reconstructed, initially clean β-Si3N4(0001) slab with 3 Br substituted for each of 4.0 N atoms per nm², reaction N(surface) + 3 HBr(g) → 3 Br(surface) + NH3(g), 1.50 nm² cell; HSE06//r²SCAN+rVV10 (remark: not checked against measurements; a rebuilt layer, which a real surface needn't reach; its edge-sharing tetrahedra may be unusually reactive); mean ΔE_rxn from zero up to this coverage -2.66 eV; mean reaction energy between 2.7 nm⁻² and this coverage 1.00 eV
Ge(111), with one Cl on each top Ge atom, after adsorbing 1.6 O per nm², reaction H2O(g) → O(surface) + H2(g), 1.25 nm² cell; r²SCAN+rVV10 (remark: this method missed its lab check on metals; a rebuilt layer, which a real surface needn't reach); mean ΔE_rxn from zero up to this coverage 0.59 eV
fluorinated monoclinic ZrO2(001), with 7.5 bridging F per nm², after replacing 3.7 O per nm² by 2 F each, reaction O(surface) + F2(g) → 2 F(surface) + 1/2 O2(g), 1.07 nm² cell; HSE06//r²SCAN+rVV10 (remark: not checked against measurements); mean ΔE_rxn from zero up to this coverage -4.68 eV
S-adsorbed Mo(211) (θ = 16.5 S/nm², initially adsorbate-free surface), reaction H2S(g) → S(surface) + H2(g), 0.97 nm² cell; r²SCAN+rVV10 (remark: this method missed its lab check; a rebuilt layer, which a real surface needn't reach; r2SCAN+rVV10's magnetism here may be an artefact); mean ΔE_rxn from zero up to this coverage -1.76 eV
surface obtained from hydroxylated MgO(111) (13.1 bridging OH per nm²) by 13.1 OH-to-F substitutions per nm², reaction OH(surface) + HF(g) → F(surface) + H2O(g), 0.92 nm² cell; HSE06//r²SCAN+rVV10 (remark: not checked against measurements); mean ΔE_rxn from zero up to this coverage -0.70 eV; mean reaction energy between 9.8 nm⁻² and this coverage -0.45 eV
bare HfN(100) following fluorine adsorption, 14.7 × 10¹⁴ cm⁻² F added, reaction HF(g) → F(surface) + 1/2 H2(g), 0.81 nm² cell; r²SCAN+rVV10 (remark: not checked against measurements; a rebuilt layer, which a real surface needn't reach; r2SCAN+rVV10's magnetism here may be an artefact); mean ΔE_rxn from zero up to this coverage -2.24 eV
initially bare Al(100), after adsorbing 6.3 N per nm², reaction N(g) → N(surface), 1.27 nm² cell; rev-vdW-DF2//r²SCAN+rVV10 (remark: r2SCAN+rVV10 missed its lab check; a rebuilt layer, which a real surface needn't reach); mean ΔE_rxn from zero up to this coverage -7.04 eV
initially bare Ag(111), after adsorbing 20.8 O per nm², reaction H2O(g) → O(surface) + H2(g), 0.86 nm² cell; RPBE//r²SCAN+rVV10 (remark: r2SCAN+rVV10 missed its lab check; a rebuilt layer, which a real surface needn't reach; the slab may be too thin); mean ΔE_rxn from zero up to this coverage 2.40 eV
N adsorbed on clean Si(100)-p(2×2) with tilted dimers, 13.5 atoms/nm², reaction N(g) → N(surface), 1.18 nm² cell; rev-vdW-DF2//r²SCAN+rVV10 (remark: r2SCAN+rVV10 missed its lab check on metals; a rebuilt layer, which a real surface needn't reach); mean ΔE_rxn from zero up to this coverage -6.68 eV
bare In0.5Ga0.5As(110) following chlorine adsorption, 16.5 × 10¹⁴ cm⁻² Cl added, reaction HCl(g) → Cl(surface) + 1/2 H2(g), 1.46 nm² cell; HSE06//r²SCAN+rVV10 (remark: r2SCAN+rVV10 missed its lab check on metals; a rebuilt layer, which a real surface needn't reach; the alloy is an ordered stand-in); mean ΔE_rxn from zero up to this coverage -0.35 eV
H-adsorbed Co(0001) (θ = 19.0 H/nm², initially adsorbate-free surface), reaction H(g) → H(surface), 0.63 nm² cell; RPBE//r²SCAN+rVV10 (remark: r2SCAN+rVV10 missed its lab check); mean ΔE_rxn from zero up to this coverage -2.59 eV
bare GaN(10-10) following fluorine adsorption, 8.1 × 10¹⁴ cm⁻² F added, reaction 1/2 F2(g) → F(surface), 0.99 nm² cell; r²SCAN+rVV10 (remark: not checked against measurements; a rebuilt layer, which a real surface needn't reach); mean ΔE_rxn from zero up to this coverage -3.59 eV; mean reaction energy between 6.1 nm⁻² and this coverage -4.19 eV
initially clean α-Al2O3(1-102) surface with 1.6 O atoms per nm² each replaced by 2 Cl, reaction O(surface) + 2 HCl(g) → 2 Cl(surface) + H2O(g), 1.22 nm² cell; RPBE//r²SCAN+rVV10 (remark: not checked against measurements; a rebuilt layer, which a real surface needn't reach); mean ΔE_rxn from zero up to this coverage -1.07 eV; mean reaction energy between 0.8 nm⁻² and this coverage -1.40 eV
half-monolayer (2×1)-O structure on W(110), with O in threefold-coordinated hollows, after adsorbing F at an areal density of 10.6 × 10¹⁴ cm⁻², reaction HF(g) → F(surface) + 1/2 H2(g), 1.13 nm² cell; rev-vdW-DF2//r²SCAN+rVV10 (remark: r2SCAN+rVV10 missed its lab check; a rebuilt layer, which a real surface needn't reach); mean ΔE_rxn from zero up to this coverage -0.78 eV
initially bare WO3(001) (monoclinic phase), 1.8 O/nm² exchanged, 2 Cl in for every O out, reaction O(surface) + Cl2(g) → 2 Cl(surface) + 1/2 O2(g), 1.08 nm² cell; rev-vdW-DF2//r²SCAN+rVV10 (remark: not checked against measurements); mean ΔE_rxn from zero up to this coverage 0.21 eV
(010) face of orthorhombic NiSi (Pnma, b shortest), initially bare, with oxygen adsorbed at an areal density of 28.3 atoms nm⁻², reaction H2O(g) → O(surface) + H2(g), 1.13 nm² cell; RPBE//r²SCAN+rVV10 (remark: not checked against measurements; a rebuilt layer, which a real surface needn't reach; r2SCAN+rVV10's magnetism here may be an artefact; the starting surface has a lower form); mean ΔE_rxn from zero up to this coverage -1.01 eV
bare GaAs(110) following hydrogen adsorption, 3.0 × 10¹⁴ cm⁻² H added, reaction 1/2 H2(g) → H(surface), 1.35 nm² cell; HSE06//r²SCAN+rVV10 (remark: r2SCAN+rVV10 missed its lab check on metals); mean ΔE_rxn from zero up to this coverage -0.09 eV; mean reaction energy between 1.5 nm⁻² and this coverage -0.13 eV
N-adsorbed Ru(10-10) (θ = 13.1 N/nm², initially adsorbate-free surface), reaction 1/2 N2(g) → N(surface), 0.92 nm² cell; rev-vdW-DF2//r²SCAN+rVV10 (remark: r2SCAN+rVV10 missed its lab check; a rebuilt layer, which a real surface needn't reach; r2SCAN+rVV10's magnetism here may be an artefact); mean ΔE_rxn from zero up to this coverage -0.32 eV; mean reaction energy between 8.7 nm⁻² and this coverage 0.28 eV
initially bare diamond(100), with symmetric dimers (2×1), after adsorbing 4.0 Cl per nm², reaction Cl(g) → Cl(surface), 1.01 nm² cell; HSE06//r²SCAN+rVV10 (remark: r2SCAN+rVV10 missed its lab check on metals; r2SCAN+rVV10's magnetism here may be an artefact); mean ΔE_rxn from zero up to this coverage -3.36 eV
initially bare anatase TiO2(001), after adsorbing 10.9 HCl per nm², reaction HCl(g) → HCl(surface, split or whole), 1.28 nm² cell; rev-vdW-DF2//r²SCAN+rVV10 (remark: not checked against measurements; a rebuilt layer, which a real surface needn't reach; the starting surface has a lower form); mean ΔE_rxn from zero up to this coverage -0.87 eV; mean reaction energy between 7.0 nm⁻² and this coverage -0.43 eV
initially bare bixbyite Y2O3(111), after replacing 4.6 O per nm² by S, reaction O(surface) + H2S(g) → S(surface) + H2O(g), 1.94 nm² cell; RPA@PBEsol//r²SCAN+rVV10 (remark: not checked against measurements; a rebuilt layer, which a real surface needn't reach); mean ΔE_rxn from zero up to this coverage 0.10 eV
H-adsorbed monolayer MoS2 at a coverage of 5.7 H nm⁻², reaction H(g) → H(surface), 1.40 nm² cell; HSE06//r²SCAN+rVV10 (remark: not checked against measurements; a rebuilt layer, which a real surface needn't reach); mean ΔE_rxn from zero up to this coverage -1.19 eV
Cl-adsorbed Ta(110) (θ = 6.5 Cl/nm², initially adsorbate-free surface), reaction 1/2 Cl2(g) → Cl(surface), 0.92 nm² cell; RPBE//r²SCAN+rVV10 (remark: r2SCAN+rVV10 missed its lab check); mean ΔE_rxn from zero up to this coverage -2.80 eV; mean reaction energy between 4.3 nm⁻² and this coverage -2.63 eV
4H polytype SiC(11-20), adsorbed H coverage 7.5 nm⁻² on the initially clean surface, reaction H(g) → H(surface), 1.07 nm² cell; rev-vdW-DF2//r²SCAN+rVV10 (remark: r2SCAN+rVV10 missed its lab check on metals); mean ΔE_rxn from zero up to this coverage -3.64 eV